Compound & Space group & Functional & ε_1 at 633 nm & Absorptive part ε_2 of the complex permittivity for 633 nm light \\
\hline
hexagonal Zr₃Pt₂CuAl₃ & P6̄2m & r2SCAN & -2.0 & 27 \\
cubic ZrNiCu₄ & F4̄3m & r2SCAN & -8.5 & 31 \\
orthorhombic YRh₂Bi₂ & Pmmn & r2SCAN & 0.98 & 21 \\
rhombohedral CaMg₂Cu₂Si₂ & R3̄m & r2SCAN & 8.9 & 13 \\
tetragonal CaIr₄B₄ & P4₂/n & r2SCAN & 12 & 15 \\
BaSrNiGa & R3m & r²SCAN+rVV10 & -8.1 & 9.8 \\
orthorhombic Ta₆Rh₅Pt & Immm & r2SCAN & 7.2 & 27 \\
Heusler Pd₂MnSb & Fm3̄m & r2SCAN & 2.2 & 13 \\
rhombohedral Mg₃CuZn₈ & R3m & r2SCAN & -23 & 45 \\
orthorhombic TiSn & Pnma & r2SCAN & 1.3 & 14 \\
orthorhombic In₂SnBi & Pmmn & r²SCAN+rVV10 & -30 & 29 \\
Ba3Au2Bi4 & C2/m & r²SCAN+rVV10 & 7.1 & 17 \\